Relaxed structures from a DFT study of these cases:
- HfCl4 adsorbed on a full inhibitor layer of (dimethylamino)trimethylsilane (bound by SiMe3(NMe2) → SiC5H14N* + ½ H2; 1.9 per nm²) on bare Cu(110)
- the reaction [C5H14NSi]* + HfCl4 → Cl* + [C5H14NSi]HfCl3* at a full inhibitor layer of (dimethylamino)trimethylsilane (bound by SiMe3(NMe2) → SiC5H14N* + ½ H2; 1.9 per nm²) on bare Cu(110)
- the reaction HfCl4 → HfCl3* + Cl* at a full inhibitor layer of (dimethylamino)trimethylsilane (bound by SiMe3(NMe2) → SiC5H14N* + ½ H2; 1.9 per nm²) on bare Cu(110)
- HfCl4 adsorbed on a full inhibitor layer of (dimethylamino)trimethylsilane (bound by SiMe3(NMe2) → SiC5H14N* + ½ H2; 1.9 per nm²), less one molecule per cell, on bare Cu(110)

They can include metastable forms and reference structures, such as a clean host or a free molecule. Learned potentials proposed many of the starting structures, and made any amorphous part.

A slab (C10Cl4Cu72H28HfN2Si2), relaxed in r2SCAN+rVV10 with the first 24 atoms held:
119
Lattice="10.07 0 0 0 10.6809 0 0 0 27.5" pbc="T T F"
Cu 1.259 1.78 6
Cu 3.776 1.78 6
Cu 6.294 1.78 6
Cu 8.811 1.78 6
Cu 1.259 5.34 6
Cu 3.776 5.34 6
Cu 6.294 5.34 6
Cu 8.811 5.34 6
Cu 1.259 8.901 6
Cu 3.776 8.901 6
Cu 6.294 8.901 6
Cu 8.811 8.901 6
Cu 0 0 7.259
Cu 2.518 0 7.259
Cu 5.035 0 7.259
Cu 7.552 0 7.259
Cu 0 3.56 7.259
Cu 2.518 3.56 7.259
Cu 5.035 3.56 7.259
Cu 7.552 3.56 7.259
Cu 0 7.121 7.259
Cu 2.518 7.121 7.259
Cu 5.035 7.121 7.259
Cu 7.552 7.121 7.259
Cu 1.258 1.78 8.488
Cu 3.783 1.779 8.503
Cu 6.294 1.781 8.502
Cu 8.808 1.779 8.497
Cu 1.258 5.338 8.483
Cu 3.778 5.344 8.494
Cu 8.806 5.342 8.495
Cu 6.297 5.351 8.511
Cu 1.26 8.902 8.481
Cu 3.779 8.895 8.493
Cu 6.297 8.89 8.496
Cu 8.805 8.901 8.488
Cu 2.52 0.005 9.744
Cu 2.518 3.549 9.734
Cu 5.047 3.566 9.75
Cu 0 7.116 9.729
Cu 5.045 10.678 9.749
Cu 0.002 0.004 9.76
Cu 7.547 3.568 9.757
Cu 10.068 3.561 9.768
Cu 2.515 7.118 9.774
Cu 5.033 7.119 9.793
Cu 7.551 7.118 9.822
Cu 7.543 10.676 9.775
Cu 1.248 1.759 11.037
Cu 3.79 1.773 11.045
Cu 8.806 1.783 11.019
Cu 1.269 5.329 11.014
Cu 3.787 5.331 11.014
Cu 8.795 5.349 11.045
Cu 1.266 8.915 11.014
Cu 3.776 8.911 11.01
Cu 6.287 8.89 11.042
Cu 8.816 8.89 10.98
Cu 6.312 1.752 11.062
Cu 6.3 5.39 11.093
Cu 2.537 3.547 12.135
Cu 0.028 7.117 12.104
Cu 2.515 0.003 12.171
Cu 0.003 3.563 12.193
Cu 5.055 3.552 12.168
Cu 7.533 3.563 12.17
Cu 2.5 7.123 12.222
Cu 5.044 10.679 12.171
Cu 10.033 10.656 12.231
Cu 5.001 7.133 12.273
Cu 7.576 7.208 12.344
Cu 7.607 10.633 12.27
C 8.726 10.409 13.959
H 9.789 10.101 14.098
H 9.594 6.106 14.172
Cl 3.612 7.1 14.182
H 0.032 7.828 14.155
H 5.406 9.324 14.164
H 2.642 2.846 14.383
N 8.006 7.497 14.399
H 8.64 0.7 14.466
Cl 9.962 3.272 14.573
C 9.415 7.096 14.61
H 3.296 0.487 14.732
H 7.304 5.524 14.697
H 1.54 0.691 14.775
H 2.943 4.521 14.914
H 6.105 6.784 15.015
Si 7.768 9.2 14.991
H 4.191 3.279 15.129
C 7.156 6.522 15.124
C 5.953 9.612 15.068
H 5.874 0.018 15.18
C 3.108 3.467 15.153
C 2.408 0.381 15.367
H 2.301 9.997 15.592
H 9.668 7.032 15.677
H 5.448 9.144 15.918
H 7.419 6.482 16.19
N 2.547 3.141 16.482
H 9.506 9.147 16.799
C 8.419 9.25 16.754
Si 2.573 1.368 16.936
Hf 0.173 3.209 16.933
H 5.037 1.224 17.237
H 8.163 10.223 17.185
Cl 7.977 2.645 17.32
H 3.118 5.019 17.282
H 7.981 8.482 17.398
H 4.344 3.743 17.456
C 3.272 3.959 17.49
C 4.156 0.954 17.826
H 0.373 0.535 17.868
C 1.006 1.422 17.91
H 4.194 10.556 17.993
Cl 0.311 5.218 18.122
H 2.905 3.75 18.496
H 4.234 1.445 18.797
H 1.174 1.668 18.968

A slab (C10Cu72H28N2Si2), relaxed in r2SCAN+rVV10 with the first 24 atoms held:
114
Lattice="10.07 0 0 0 10.6809 0 0 0 25" pbc="T T F"
Cu 1.259 1.78 6
Cu 3.776 1.78 6
Cu 6.294 1.78 6
Cu 8.811 1.78 6
Cu 1.259 5.34 6
Cu 3.776 5.34 6
Cu 6.294 5.34 6
Cu 8.811 5.34 6
Cu 1.259 8.901 6
Cu 3.776 8.901 6
Cu 6.294 8.901 6
Cu 8.811 8.901 6
Cu 0 0 7.259
Cu 2.518 0 7.259
Cu 5.035 0 7.259
Cu 7.552 0 7.259
Cu 0 3.56 7.259
Cu 2.518 3.56 7.259
Cu 5.035 3.56 7.259
Cu 7.552 3.56 7.259
Cu 0 7.121 7.259
Cu 2.518 7.121 7.259
Cu 5.035 7.121 7.259
Cu 7.552 7.121 7.259
Cu 1.258 1.779 8.494
Cu 3.776 1.778 8.495
Cu 6.295 1.783 8.499
Cu 8.812 1.78 8.507
Cu 1.257 5.337 8.498
Cu 3.775 5.338 8.499
Cu 6.299 5.342 8.508
Cu 8.808 5.339 8.504
Cu 1.26 8.906 8.495
Cu 3.775 8.904 8.497
Cu 6.3 8.898 8.487
Cu 8.806 8.902 8.493
Cu 5.039 0.002 9.743
Cu 5.038 3.562 9.749
Cu 0.002 7.115 9.738
Cu 2.518 7.121 9.744
Cu 5.036 7.12 9.737
Cu 0.002 0.003 9.774
Cu 2.516 0.007 9.782
Cu 7.549 0.005 9.776
Cu 0 3.564 9.77
Cu 2.517 3.551 9.755
Cu 7.551 3.563 9.761
Cu 7.549 7.111 9.81
Cu 3.783 1.777 11.03
Cu 8.813 1.787 11.047
Cu 1.269 5.333 11.038
Cu 3.786 5.335 11.042
Cu 1.265 8.921 11.04
Cu 3.765 8.913 11.036
Cu 6.287 8.904 11.007
Cu 8.816 8.873 10.985
Cu 1.239 1.762 11.052
Cu 6.317 1.758 11.062
Cu 6.306 5.359 11.074
Cu 8.805 5.356 11.07
Cu 0.046 7.123 12.139
Cu 5.005 7.13 12.145
Cu 2.51 0.01 12.241
Cu 5.046 0.003 12.153
Cu 5.065 3.549 12.167
Cu 0.007 3.57 12.209
Cu 2.533 3.553 12.172
Cu 7.559 3.562 12.192
Cu 2.525 7.122 12.178
Cu 9.996 10.64 12.244
Cu 7.547 7.199 12.312
Cu 7.589 10.623 12.268
H 3.125 3.416 13.977
H 5.201 9.285 14.017
C 8.644 10.29 13.971
H 1.526 0.648 14.062
H 9.652 9.844 14.11
H 3.32 0.824 14.204
H 0.561 3.493 14.281
H 9.049 5.839 14.365
N 7.658 7.433 14.377
H 9.786 7.456 14.436
H 8.67 0.558 14.526
H 6.683 5.568 14.576
H 5.602 6.964 14.639
C 2.407 0.446 14.695
C 8.949 6.84 14.794
H 5.668 0.067 14.903
C 6.582 6.591 14.95
Si 7.533 9.162 14.947
C 5.73 9.654 14.907
H 2.494 10.054 14.875
C 3.141 3.665 15.095
H 3.163 4.76 15.141
C 0.786 3.705 15.37
H 0.83 4.797 15.449
H 4.089 3.266 15.46
N 2.023 3.114 15.783
H 5.187 9.299 15.788
H 9.024 6.764 15.886
H 10.023 3.33 15.964
H 6.627 6.572 16.047
Si 2.09 1.431 16.315
C 8.044 9.159 16.75
H 9.655 1.152 16.753
H 4.541 1.39 16.837
H 9.124 9.07 16.88
C 0.58 0.955 17.135
H 7.755 10.114 17.197
H 7.549 8.371 17.325
C 3.611 1.207 17.379
H 3.65 0.18 17.75
H 0.593 0.336 18.025
H 3.581 1.874 18.243

A slab (C5Cl4Cu72H14HfNSi), relaxed in r2SCAN+rVV10 with the first 24 atoms held:
98
Lattice="10.07 0 0 0 10.6809 0 0 0 25" pbc="T T F"
Cu 1.259 1.78 6
Cu 3.776 1.78 6
Cu 6.294 1.78 6
Cu 8.811 1.78 6
Cu 1.259 5.34 6
Cu 3.776 5.34 6
Cu 6.294 5.34 6
Cu 8.811 5.34 6
Cu 1.259 8.901 6
Cu 3.776 8.901 6
Cu 6.294 8.901 6
Cu 8.811 8.901 6
Cu 0 0 7.259
Cu 2.518 0 7.259
Cu 5.035 0 7.259
Cu 7.552 0 7.259
Cu 0 3.56 7.259
Cu 2.518 3.56 7.259
Cu 5.035 3.56 7.259
Cu 7.552 3.56 7.259
Cu 0 7.121 7.259
Cu 2.518 7.121 7.259
Cu 5.035 7.121 7.259
Cu 7.552 7.121 7.259
Cu 1.255 1.776 8.53
Cu 3.769 1.775 8.5
Cu 6.293 1.777 8.507
Cu 8.821 1.779 8.503
Cu 1.256 5.326 8.482
Cu 3.777 5.333 8.474
Cu 6.299 5.328 8.491
Cu 8.811 5.336 8.492
Cu 1.256 8.919 8.491
Cu 3.775 8.916 8.475
Cu 6.301 8.92 8.485
Cu 8.811 8.91 8.491
Cu 2.516 7.13 9.712
Cu 5.05 7.125 9.709
Cu 10.064 7.127 9.724
Cu 0.002 0.018 9.8
Cu 2.513 0.015 9.782
Cu 5.031 0.006 9.784
Cu 7.565 0.012 9.776
Cu 2.519 3.542 9.754
Cu 5.026 3.546 9.769
Cu 7.561 3.55 9.753
Cu 10.068 3.545 9.791
Cu 7.551 7.119 9.78
Cu 6.29 5.349 11.027
Cu 1.252 5.355 10.981
Cu 3.792 5.368 10.958
Cu 8.789 5.367 11.014
Cu 1.253 8.91 11.016
Cu 3.779 8.896 10.975
Cu 6.298 8.867 10.974
Cu 8.812 8.896 11.013
Cu 3.804 1.741 11.071
Cu 6.291 1.773 11.057
Cu 8.804 1.763 11.074
Cu 1.277 1.789 11.178
Cu 0.007 7.122 12.136
Cu 2.496 7.123 12.124
Cu 4.992 7.122 12.119
Cu 5.052 3.588 12.201
Cu 7.535 3.576 12.159
Cu 10.04 3.637 12.234
Cu 2.574 3.661 12.152
Cu 2.58 10.604 12.233
Cu 7.511 10.607 12.232
Cu 7.517 7.132 12.274
Cu 5.123 10.559 12.281
Cu 10.055 10.655 12.267
Hf 1.44 1.881 13.878
C 6.366 10.144 13.935
H 4.433 6.909 14.002
N 7.452 7.273 14.318
H 7.32 10.607 14.259
H 5.637 0.133 14.422
Cl 3.305 3.5 14.384
H 9.516 6.809 14.412
H 9.144 8.553 14.365
H 7.861 5.218 14.549
H 6.141 5.602 14.484
Cl 3.005 0.145 14.59
Cl 9.778 0.33 14.643
Cl 9.984 3.674 14.593
H 3.765 8.378 14.719
C 8.827 7.591 14.764
C 4.584 7.664 14.801
C 7.105 5.938 14.863
Si 6.247 8.532 14.852
H 4.451 7.098 15.73
H 8.9 7.618 15.858
H 7.079 5.952 15.961
C 6.602 8.893 16.658
H 7.519 9.473 16.785
H 5.782 9.497 17.055
H 6.674 7.993 17.274

A slab (C5Cl4Cu72H14HfNSi), relaxed in r2SCAN+rVV10 with the first 24 atoms held:
98
Lattice="10.07 0 0 0 10.6809 0 0 0 25" pbc="T T F"
Cu 1.259 1.78 6
Cu 3.776 1.78 6
Cu 6.294 1.78 6
Cu 8.811 1.78 6
Cu 1.259 5.34 6
Cu 3.776 5.34 6
Cu 6.294 5.34 6
Cu 8.811 5.34 6
Cu 1.259 8.901 6
Cu 3.776 8.901 6
Cu 6.294 8.901 6
Cu 8.811 8.901 6
Cu 0 0 7.259
Cu 2.518 0 7.259
Cu 5.035 0 7.259
Cu 7.552 0 7.259
Cu 0 3.56 7.259
Cu 2.518 3.56 7.259
Cu 5.035 3.56 7.259
Cu 7.552 3.56 7.259
Cu 0 7.121 7.259
Cu 2.518 7.121 7.259
Cu 5.035 7.121 7.259
Cu 7.552 7.121 7.259
Cu 1.256 1.778 8.529
Cu 3.769 1.776 8.5
Cu 6.294 1.776 8.507
Cu 8.82 1.778 8.503
Cu 1.256 5.325 8.485
Cu 3.777 5.334 8.48
Cu 6.298 5.328 8.492
Cu 8.811 5.336 8.489
Cu 1.256 8.917 8.489
Cu 3.775 8.914 8.476
Cu 6.301 8.92 8.486
Cu 8.811 8.909 8.488
Cu 2.515 7.127 9.714
Cu 5.049 7.124 9.713
Cu 10.064 7.124 9.726
Cu 0.002 0.018 9.795
Cu 2.512 0.015 9.782
Cu 5.03 0.007 9.78
Cu 7.564 0.01 9.783
Cu 2.519 3.544 9.761
Cu 5.026 3.546 9.767
Cu 10.067 3.544 9.791
Cu 7.56 3.551 9.753
Cu 7.549 7.119 9.775
Cu 1.254 5.353 10.988
Cu 3.791 5.366 10.969
Cu 6.288 5.353 11.026
Cu 8.79 5.367 11.01
Cu 1.254 8.906 11.009
Cu 3.781 8.896 10.976
Cu 6.292 8.868 10.975
Cu 8.811 8.896 11.002
Cu 3.8 1.745 11.069
Cu 6.295 1.772 11.056
Cu 8.799 1.76 11.074
Cu 1.273 1.789 11.173
Cu 0.011 7.123 12.136
Cu 2.504 7.123 12.13
Cu 4.989 7.121 12.134
Cu 5.054 3.585 12.195
Cu 7.535 3.58 12.156
Cu 10.037 3.633 12.23
Cu 2.573 3.654 12.166
Cu 2.574 10.605 12.229
Cu 7.518 7.144 12.26
Cu 5.115 10.585 12.263
Cu 7.506 10.584 12.257
Cu 10.047 10.649 12.252
Hf 1.405 1.862 13.873
H 4.326 7.347 14.02
C 6.394 10.187 13.957
H 9.588 6.737 14.275
N 7.54 7.282 14.296
H 9.281 8.5 14.336
H 5.46 10.672 14.303
H 7.154 0.176 14.39
Cl 3.267 3.456 14.404
H 7.864 5.207 14.456
H 6.164 5.667 14.483
Cl 2.932 0.086 14.581
Cl 9.726 0.31 14.608
Cl 9.95 3.651 14.593
C 8.944 7.529 14.694
C 7.157 5.95 14.826
Si 6.403 8.581 14.896
C 4.72 7.767 14.97
H 3.98 8.505 15.281
H 4.708 6.949 15.693
H 9.067 7.491 15.784
H 7.187 5.934 15.924
C 6.907 8.935 16.666
H 7.859 9.468 16.717
H 6.15 9.577 17.123
H 6.985 8.032 17.277

A slab (C5Cu72H14NSi), relaxed in r2SCAN+rVV10 with the first 24 atoms held:
93
Lattice="10.07 0 0 0 10.6809 0 0 0 25" pbc="T T F"
Cu 1.259 1.78 6
Cu 3.776 1.78 6
Cu 6.294 1.78 6
Cu 8.811 1.78 6
Cu 1.259 5.34 6
Cu 3.776 5.34 6
Cu 6.294 5.34 6
Cu 8.811 5.34 6
Cu 1.259 8.901 6
Cu 3.776 8.901 6
Cu 6.294 8.901 6
Cu 8.811 8.901 6
Cu 0 0 7.259
Cu 2.518 0 7.259
Cu 5.035 0 7.259
Cu 7.552 0 7.259
Cu 0 3.56 7.259
Cu 2.518 3.56 7.259
Cu 5.035 3.56 7.259
Cu 7.552 3.56 7.259
Cu 0 7.121 7.259
Cu 2.518 7.121 7.259
Cu 5.035 7.121 7.259
Cu 7.552 7.121 7.259
Cu 1.258 1.779 8.505
Cu 3.776 1.781 8.504
Cu 6.297 1.782 8.508
Cu 8.811 1.783 8.501
Cu 1.255 5.341 8.505
Cu 3.776 5.336 8.506
Cu 6.293 5.334 8.51
Cu 8.816 5.343 8.51
Cu 1.254 8.902 8.497
Cu 3.777 8.903 8.499
Cu 6.294 8.901 8.503
Cu 8.815 8.896 8.493
Cu 2.52 7.111 9.742
Cu 5.036 7.113 9.75
Cu 7.552 7.112 9.743
Cu 2.52 0.006 9.778
Cu 5.036 0.009 9.752
Cu 7.556 0.006 9.754
Cu 10.065 0.005 9.777
Cu 5.034 3.55 9.756
Cu 2.517 3.562 9.758
Cu 7.559 3.562 9.757
Cu 10.068 3.562 9.761
Cu 10.067 7.114 9.821
Cu 1.259 1.784 11.042
Cu 1.27 8.883 10.995
Cu 3.785 8.918 11.041
Cu 6.288 8.908 11.037
Cu 8.807 8.909 11.019
Cu 3.762 1.764 11.074
Cu 6.294 1.785 11.058
Cu 8.826 1.759 11.07
Cu 3.789 5.322 11.055
Cu 6.297 5.321 11.068
Cu 1.252 5.354 11.071
Cu 8.821 5.354 11.081
Cu 2.566 7.121 12.138
Cu 7.531 7.127 12.15
Cu 5.026 0.003 12.187
Cu 7.549 0.005 12.176
Cu 5.033 3.546 12.204
Cu 7.566 3.549 12.196
Cu 0.002 3.559 12.192
Cu 2.514 3.563 12.191
Cu 5.047 7.122 12.182
Cu 0.004 7.198 12.323
Cu 0.047 10.632 12.266
Cu 2.478 10.657 12.27
H 7.756 9.242 14.038
C 1.1 10.329 13.971
H 2.127 9.918 14.107
H 1.628 5.898 14.376
N 0.188 7.453 14.394
H 2.315 7.54 14.374
H 1.095 0.609 14.504
H 9.353 5.558 14.626
H 8.228 6.915 14.711
C 1.51 6.909 14.778
H 8.168 0.031 14.936
Si 0.02 9.18 14.949
C 8.274 9.622 14.929
C 9.226 6.579 14.998
H 7.749 9.233 15.807
H 1.628 6.865 15.868
H 9.301 6.565 16.094
C 0.557 9.221 16.75
H 1.635 9.097 16.871
H 0.296 10.199 17.164
H 0.053 8.468 17.363

A slab (C5Cl4Cu72H14HfNSi), relaxed in r2SCAN+rVV10 with the first 24 atoms held:
98
Lattice="10.07 0 0 0 10.6809 0 0 0 25" pbc="T T F"
Cu 1.259 1.78 6
Cu 3.776 1.78 6
Cu 6.294 1.78 6
Cu 8.811 1.78 6
Cu 1.259 5.34 6
Cu 3.776 5.34 6
Cu 6.294 5.34 6
Cu 8.811 5.34 6
Cu 1.259 8.901 6
Cu 3.776 8.901 6
Cu 6.294 8.901 6
Cu 8.811 8.901 6
Cu 0 0 7.259
Cu 2.518 0 7.259
Cu 5.035 0 7.259
Cu 7.552 0 7.259
Cu 0 3.56 7.259
Cu 2.518 3.56 7.259
Cu 5.035 3.56 7.259
Cu 7.552 3.56 7.259
Cu 0 7.121 7.259
Cu 2.518 7.121 7.259
Cu 5.035 7.121 7.259
Cu 7.552 7.121 7.259
Cu 1.261 1.782 8.515
Cu 3.771 1.782 8.498
Cu 6.294 1.785 8.497
Cu 8.815 1.779 8.496
Cu 1.262 5.329 8.484
Cu 3.773 5.33 8.501
Cu 6.298 5.333 8.502
Cu 8.807 5.341 8.485
Cu 1.263 8.91 8.484
Cu 3.775 8.905 8.493
Cu 6.296 8.904 8.481
Cu 8.808 8.901 8.485
Cu 5.035 0.006 9.748
Cu 0.005 7.113 9.724
Cu 2.523 7.116 9.733
Cu 5.041 7.112 9.727
Cu 0.007 0.004 9.767
Cu 2.515 0.015 9.789
Cu 2.516 3.541 9.796
Cu 5.035 3.558 9.754
Cu 7.555 3.564 9.784
Cu 10.069 3.563 9.758
Cu 7.536 7.12 9.792
Cu 7.55 10.678 9.77
Cu 3.779 1.777 11.043
Cu 8.804 1.774 11.003
Cu 1.276 5.337 11.006
Cu 3.79 5.333 11.036
Cu 8.793 5.381 11.016
Cu 1.261 8.905 11.003
Cu 3.774 8.903 11.012
Cu 6.292 8.9 11.002
Cu 8.822 8.871 10.972
Cu 6.317 1.756 11.064
Cu 6.314 5.358 11.075
Cu 1.231 1.766 11.155
Cu 0.052 7.117 12.123
Cu 5.019 7.129 12.14
Cu 5.064 3.558 12.163
Cu 7.552 3.563 12.226
Cu 10.055 3.612 12.164
Cu 2.537 7.121 12.158
Cu 2.502 10.659 12.241
Cu 5.05 10.669 12.151
Cu 2.53 3.571 12.258
Cu 7.569 7.203 12.307
Cu 7.598 10.612 12.252
Cu 9.998 10.652 12.251
H 5.273 9.169 13.986
C 8.679 10.34 13.962
Hf 1.033 1.794 14.108
Cl 9.039 3.32 14.23
H 9.669 9.893 14.194
H 9.348 5.988 14.289
H 9.936 7.675 14.313
N 7.816 7.457 14.354
Cl 2.56 10.577 14.509
H 8.606 0.57 14.577
Cl 2.705 3.465 14.577
H 6.982 5.528 14.606
H 5.819 6.852 14.746
C 9.176 6.983 14.706
Si 7.591 9.168 14.931
C 5.774 9.57 14.877
H 5.64 10.658 14.878
C 6.837 6.54 14.99
H 9.315 6.921 15.793
H 5.245 9.182 15.752
H 6.957 6.52 16.08
Cl 0.429 1.456 16.402
C 8.13 9.225 16.722
H 9.21 9.135 16.844
H 7.849 10.198 17.134
H 7.643 8.46 17.332
